Relaxed structures from a DFT study of Co substituting for Al at the Σ5 (210)[001] symmetric tilt grain boundary in CsCl-type NiAl

They can include metastable forms and reference structures, such as a clean host or a free molecule. Learned potentials proposed many of the starting structures, and made any amorphous part.

A slab (Al87CoNi88, net moment 2.9 μB), relaxed in r2SCAN with the first 24 atoms held:
176
Lattice="5.7275 6.4036 0 -5.7275 6.4036 0 0 0 40.62" pbc="T T F"
Ni -2.148 4.039 18.481
Ni 0.717 4.04 18.481
Ni 3.581 4.039 18.481
Ni 0.717 10.443 18.481
Al -0.716 2.218 19.343
Al -3.579 8.622 19.343
Al -0.715 8.622 19.343
Al 2.149 8.622 19.343
Ni -5.011 6.712 19.749
Ni -2.147 6.712 19.749
Ni 0.717 6.712 19.749
Ni 3.58 6.712 19.749
Al -2.148 4.391 20.841
Al 0.717 4.391 20.841
Al 3.581 4.391 20.841
Al 0.717 10.795 20.841
Ni -3.579 6.17 21.699
Ni -0.716 6.17 21.699
Ni 2.149 6.17 21.699
Ni 5.013 6.17 21.699
Al 0.717 1.718 21.979
Al -2.147 8.121 21.979
Al 0.717 8.121 21.979
Al 3.58 8.121 21.979
Al -0.719 1.965 6.504
Al -3.617 8.365 6.517
Al 2.179 8.366 6.518
Al -0.719 8.487 6.566
Ni -5.031 6.587 7.203
Ni 3.592 6.587 7.204
Ni -2.141 6.653 7.212
Ni 0.702 6.654 7.213
Al -3.588 4.71 7.615
Al -0.719 4.735 7.612
Al 2.15 4.709 7.615
Co -0.719 11.026 7.629
Ni -2.13 2.841 8.305
Ni 0.69 2.841 8.304
Ni -2.22 9.202 8.343
Ni 0.782 9.202 8.344
Al -0.718 0.837 9.031
Al -3.604 7.252 9.04
Al -0.719 7.265 9.048
Al 2.166 7.252 9.041
Ni -2.155 5.309 9.624
Ni 0.718 5.309 9.626
Ni 3.587 5.284 9.609
Ni 0.704 11.687 9.608
Al -0.719 9.785 10.242
Al -0.718 3.398 10.261
Al 2.127 3.392 10.272
Al 2.164 9.796 10.273
Ni 0.695 1.468 10.95
Ni -2.163 7.877 10.939
Ni 0.726 7.877 10.939
Ni 3.596 7.871 10.95
Al -3.592 5.945 11.549
Al 2.157 5.945 11.549
Al 5.01 5.938 11.557
Al -0.718 5.955 11.555
Ni -2.145 4.037 12.186
Ni 0.71 4.037 12.186
Ni 3.58 4.024 12.176
Ni 0.712 10.427 12.176
Al -3.586 8.507 12.846
Al -0.717 8.504 12.84
Al 2.151 8.507 12.846
Al -0.717 2.107 12.855
Ni -5.015 6.573 13.495
Ni -2.154 6.575 13.49
Ni 0.72 6.574 13.491
Ni 3.582 6.573 13.496
Al -3.583 4.657 14.11
Al -0.717 4.662 14.115
Al 2.149 4.657 14.11
Al -0.717 11.057 14.11
Ni -2.149 2.73 14.764
Ni 0.717 2.73 14.765
Ni -2.148 9.128 14.758
Ni 0.716 9.128 14.758
Al -0.716 0.828 15.416
Al -3.581 7.23 15.415
Al -0.716 7.229 15.412
Al 2.149 7.23 15.415
Ni -2.149 5.318 16.04
Ni 0.718 5.318 16.04
Ni 3.582 5.318 16.038
Ni 0.715 11.722 16.039
Al -0.716 3.388 16.645
Al 2.151 3.387 16.644
Al -0.715 9.789 16.642
Al 2.146 9.791 16.644
Ni 0.716 1.502 17.354
Ni -2.146 7.903 17.352
Ni 0.716 7.903 17.352
Ni 3.58 7.905 17.354
Al -3.58 5.962 17.974
Al -0.715 5.962 17.974
Al 2.149 5.962 17.974
Al 5.012 5.962 17.974
Ni -0.715 3.609 22.73
Ni 2.149 3.609 22.73
Ni -0.715 10.013 22.73
Ni 2.149 10.013 22.73
Al -2.147 5.535 23.484
Al 0.717 5.535 23.484
Al 3.581 5.535 23.484
Al 0.717 11.938 23.484
Ni -0.716 1.115 24.011
Ni -3.579 7.518 24.012
Ni -0.716 7.518 24.011
Ni 2.148 7.518 24.012
Al -2.147 2.99 24.673
Al 0.716 2.99 24.673
Al -2.147 9.393 24.673
Al 0.716 9.393 24.673
Ni -3.58 4.888 25.365
Ni -0.716 4.888 25.365
Ni 2.148 4.888 25.364
Ni -0.716 11.291 25.365
Al -5.012 6.831 25.957
Al -2.148 6.831 25.957
Al 0.715 6.831 25.957
Al 3.579 6.831 25.957
Ni -0.716 2.334 26.586
Ni -3.58 8.737 26.586
Ni -0.716 8.737 26.586
Ni 2.147 8.737 26.586
Al -2.149 4.256 27.269
Al 0.715 4.256 27.269
Al 3.579 4.256 27.269
Al 0.715 10.66 27.269
Ni -3.581 6.194 27.888
Ni -0.717 6.194 27.888
Ni 2.147 6.194 27.888
Ni 5.01 6.194 27.888
Al 0.715 1.709 28.522
Al -2.149 8.113 28.522
Al 0.715 8.113 28.522
Al 3.579 8.113 28.522
Ni -0.718 3.619 29.192
Ni 2.146 3.619 29.192
Ni -0.718 10.023 29.192
Ni 2.146 10.023 29.192
Al -2.15 5.547 29.806
Al 0.714 5.547 29.806
Al 3.578 5.547 29.806
Al 0.714 11.951 29.806
Ni -0.718 1.061 30.435
Ni -3.582 7.465 30.435
Ni -0.718 7.465 30.435
Ni 2.146 7.465 30.435
Al -2.15 2.988 31.121
Al 0.713 2.988 31.121
Al -2.15 9.391 31.121
Al 0.713 9.391 31.121
Ni -3.583 4.914 31.704
Ni -0.719 4.914 31.704
Ni 2.145 4.914 31.704
Ni -0.719 11.318 31.704
Al -5.014 6.876 32.377
Al -2.15 6.876 32.377
Al 0.713 6.876 32.377
Al 3.577 6.876 32.377
Ni -0.718 2.388 32.995
Ni -3.582 8.792 32.995
Ni -0.719 8.792 32.995
Ni 2.145 8.792 32.995
Al -2.15 4.275 33.717
Al 0.713 4.275 33.717
Al 3.577 4.275 33.717
Al 0.713 10.678 33.717
Ni -3.582 6.187 34.119
Ni -0.719 6.187 34.119
Ni 2.145 6.187 34.12
Ni 5.009 6.187 34.12
